Calculated properties

amorphous SiO2 with 4.1 OH per nm², HfCl4 adsorbed on a full inhibitor layer of HCOOH (bound by HCOOH + OH* → CHO2* + H2O; 4.1 per nm²), less one molecule per cell,, 1.45 nm² cell, gas at 10 Pa / transition-state theory on ωB97M-V//r²SCAN+rVV10 (remark: not checked against measurements; one patch of a glass that a learned potential made; the slab has a lower form; with estimated vibrations) / base-10 logarithm of the equilibrium fractional coverage of the intact adsorbate at 250 °C, without reactions: -1.6